Formula	Space group	Case	Functional	Formation energy [eV]
Zr2NbCN2	I4/mmm	neutral Nb vacancy, 30-atom cell, from the pure elements	PBEsol	3.90
Mg2Au2Ag	P4/mbm	neutral Mg-on-Ag antisite, 30-atom cell, from the pure elements	PBEsol	-0.77